Simulation summary

Mg3Zn (space group P63/mmc) / r2SCAN, for the best-conducting or the mean polarisation / E_pl of the lowest plasmon mode (best-conducting or average polarization) 11.55 eV
rhombohedral SnI (space group R-3m, #166) / HSE06 / calculated min. direct gap 0.05 eV
rhombohedral Sr2CuSbBr2 (space group R3m, #160) / an independent-particle absorption spectrum (r2SCAN+rVV10, shifted to HSE06's gap) / 589 nm birefringence 1.006 / n at 589 nm 3.00 / calculated absorption onset offset E_onset − E_g 0.61 eV
orthorhombic potassium calcium triiodide (space group Pnma, #62) / r2SCAN+rVV10 / mass per unit volume 3.88 g/cc / E_compound − E_competing phases -6 meV per atom / cohesive energy of the solid 3.29 eV/atom; vs lab value: KCaI3 (Cmcm): density 3.81 g/cm³